Computed values

Calculations on melt-quenched amorphous HfON0.667 with r²SCAN with HSE06's shift (remark: a learned potential made the glass) yield a calculated band gap energy by the Tauc method of 3.33 eV and a n(633 nm) of 2.427.
Calculations on melt-quenched amorphous 83.3SiO2-12.5GeO2-4.2P2O5 (mol%) with r²SCAN with HSE06's shift (remark: a learned potential made the glass) yield a calculated band gap energy by the Tauc method of 5.71 eV and a n(633 nm) of 1.477.
With r²SCAN with HSE06's shift, we obtain for melt-quenched amorphous 66ZrO2-27SiO2-7MgO (mol%) (remark: a learned potential made the glass) a calculated band gap energy by the Tauc method of 5.28 eV and a n(633 nm) of 1.999.
With r²SCAN with HSE06's shift, we obtain for amorphous Si62Al22B16 oxynitride with 62% N (remark: a learned potential made the glass) a calculated band gap energy by the Tauc method of 4.87 eV and a n(633 nm) of 1.864.
With r²SCAN with HSE06's shift, we obtain for melt-quenched amorphous 31.6Ta2O5-34.2WO3-22.4GeO2-11.8TiO2 (mol%) (remark: a learned potential made the glass) a calculated band gap energy by the Tauc method of 4.22 eV and a n(633 nm) of 1.964.
With r²SCAN with HSE06's shift, we obtain for melt-quenched amorphous Ge25Sb20Si7Te48 (remark: a learned potential made the glass; this method failed a lab check: Tauc gap, between like materials) a calculated band gap energy by the Tauc method of 0.608 eV.
Calculations on melt-quenched amorphous 78.8HfO2-14.5Al2O3-6.7Ta2O5 (mol%) with r²SCAN with HSE06's shift (remark: a learned potential made the glass) yield a calculated band gap energy by the Tauc method of 5.31 eV and a n(633 nm) of 2.012.
With r²SCAN with HSE06's shift, we obtain for amorphous As44Ge20Se36 (remark: a learned potential made the glass; this method failed a lab check: Tauc gap, between like materials) a calculated band gap energy by the Tauc method of 1.08 eV.
With r²SCAN with HSE06's shift, we obtain for melt-quenched amorphous 24.2Al2O3-46ZrO2-29.8HfO2 (mol%) (remark: a learned potential made the glass) a calculated band gap energy by the Tauc method of 5.39 eV and a n(633 nm) of 2.012.
With r²SCAN with HSE06's shift, we obtain for melt-quenched amorphous 33.3La2O3-52HfO2-14.7ZrO2 (mol%) (remark: a learned potential made the glass) a calculated band gap energy by the Tauc method of 5.33 eV and a n(633 nm) of 2.090.
Calculations on melt-quenched amorphous Si0.7B0.3O1.105N0.497 with r²SCAN with HSE06's shift (remark: a learned potential made the glass) yield a calculated band gap energy by the Tauc method of 5.43 eV and a n(633 nm) of 1.626.
With r²SCAN with HSE06's shift, we obtain for melt-quenched amorphous Si0.67Al0.33O0.485N0.9 (remark: a learned potential made the glass) a calculated band gap energy by the Tauc method of 4.91 eV and a n(633 nm) of 1.906.